Computed values

| formula | symmetry | functional | result |
|---|---|---|---|
| Ba3SrAg | Cm, no. 8 | r2SCAN | Ba 5p orbital occupancy per atom 6.0; mean energy of the filled barium 5p states measured from the Fermi level -14.60 eV; Ag 4d orbital occupancy per atom 9.9; mean energy of the filled silver 4d states measured from the Fermi level -4.84 eV |
| EuSnI4 | P2/m, no. 10 | r2SCAN+rVV10 | Eu 5d orbital occupancy per atom 1.3; Eu 4f orbital occupancy per atom 7.0; occupied Eu 4f band center relative to the valence band maximum -0.09 eV; Sn 5s orbital occupancy per atom 2.0; occupied Sn 5s band center relative to the valence band maximum -7.03 eV; Sn 5p orbital occupancy per atom 1.6 |
| CaV2F12 | P-1, no. 2 | r2SCAN+rVV10 | V 3d orbital occupancy per atom 2.6; occupied V 3d band center relative to the valence band maximum -3.35 eV; F 2p orbital occupancy per atom 5.5; occupied F 2p band center relative to the valence band maximum -1.60 eV |
| Sr2Pt4Sn3Bi | P-4m2, no. 115 | r2SCAN | Bi 6s orbital occupancy per atom 1.8; mean energy of the filled bismuth 6s states measured from the Fermi level -11.46 eV; Bi 6p orbital occupancy per atom 3.4; mean energy of the filled bismuth 6p states measured from the Fermi level -3.68 eV |